Calculated properties

GaY<sub>3</sub>C [Pm-3m, No. 221] / GGA-PBEsol (remark: doubtful) / mean density of states in a window of roughly ±0.2 eV centred on E<sub>F</sub> 0.236 states/eV per atom